Simulation summary

According to r2SCAN, Sc4Pt2Zn (R-3m) has a cell volume per atom of 19.7 Å³ per atom.
At the r2SCAN level, Mg8Pt2Ge (C2/m) shows a cell volume per atom of 19.2 Å³ per atom.
At the r²SCAN+rVV10 level, Br8 Ca1 Ce1 Na2 (#10) shows a cell volume per atom of 32.2 Å³ per atom.
According to r2SCAN, NaN2HO6 (C2/c) has a cell volume per atom of 11.3 Å³ per atom.
According to r²SCAN+U, AlMoF6 (Fm-3m) has a cell volume per atom of 14.3 Å³ per atom.
At the r2SCAN level, Fr2KAl3F12 (R-3m) shows a cell volume per atom of 15.4 Å³ per atom.
At the r2SCAN level, In$_4$Y$_2$LaCa (R$\bar{3}$m) shows a cell volume per atom of 28.1 Å³ per atom.
At the r2SCAN level, MnCo2NiGa4 (R-3m) shows a cell volume per atom of 12.4 Å³ per atom.
According to r²SCAN+rVV10, C$_{14}$H$_{18}$N$_4$O$_2$ (P$\bar{1}$) has a cell volume per atom of 8.6 Å³ per atom.
According to r2SCAN, Sn$_2$Mg$_3$Ca (C2/m) has a cell volume per atom of 26.1 Å³ per atom.
At the r2SCAN level, Pt$_6$Ni$_5$Ge (Immm) shows a cell volume per atom of 13.4 Å³ per atom.
At the r2SCAN level, Ga$_4$Pt$_3$PdLa$_2$ (P$\bar{4}$m2) shows a cell volume per atom of 19.5 Å³ per atom.
At the r2SCAN level, WTaCa$_2$N$_5$ (Cmc2$_1$) shows a cell volume per atom of 13.4 Å³ per atom.
At the r²SCAN+U level, AlMnCa$_2$O$_6$ (P2$_1$/c) shows a cell volume per atom of 10.3 Å³ per atom.
According to r²SCAN+rVV10, Rb2HgSe (Fm-3m) has a cell volume per atom of 33.9 Å³ per atom.
At the r²SCAN+rVV10 level, AuCu$_2$RbS$_2$ (C2/m) shows a cell volume per atom of 24.5 Å³ per atom.
According to r2SCAN, Sr6Ag2S (P21/c) has a cell volume per atom of 39.0 Å³ per atom.
According to r²SCAN+rVV10, CdTlRbBr$_6$ (P312) has a cell volume per atom of 36.0 Å³ per atom.
According to r2SCAN, TaAmAlO$_5$ (C2/c) has a cell volume per atom of 13.3 Å³ per atom.
At the r2SCAN level, Mg3Zr (Pm-3m) shows a cell volume per atom of 22.1 Å³ per atom.
According to r²SCAN+rVV10, AgTcCl4 (P-1) has a cell volume per atom of 23.2 Å³ per atom.
According to r2SCAN, NiFe$_3$ (I4/mmm) has a cell volume per atom of 11.7 Å³ per atom.
According to r2SCAN, Al$_3$PtSc$_3$Si$_2$ (P$\bar{6}$2m) has a cell volume per atom of 17.1 Å³ per atom.
At the r2SCAN level, SnPtY$_2$ (P2$_1$/m) shows a cell volume per atom of 25.1 Å³ per atom.
At the r²SCAN+rVV10 level, Pu$_2$CaI$_6$ (C2/m) shows a cell volume per atom of 40.6 Å³ per atom.
At the r2SCAN level, LiAuO2 (I4122) shows a cell volume per atom of 11.7 Å³ per atom.
At the r2SCAN level, GaRh$_4$La$_2$Si$_3$ (P$\bar{4}$m2) shows a cell volume per atom of 17.8 Å³ per atom.
At the r²SCAN+rVV10 level, SbPO$_2$F$_6$ (P$\bar{1}$) shows a cell volume per atom of 13.6 Å³ per atom.
At the r2SCAN level, ZnCoSc$_4$ (F$\bar{4}$3m) shows a cell volume per atom of 19.4 Å³ per atom.
At the r2SCAN level, GaAuAg$_2$Y$_4$ (R$\bar{3}$m) shows a cell volume per atom of 23.4 Å³ per atom.
According to r²SCAN+U, Li3Ni5OF11 (P1) has a cell volume per atom of 10.3 Å³ per atom.
According to r2SCAN, TaPd5Zn (P4/mmm) has a cell volume per atom of 15.6 Å³ per atom.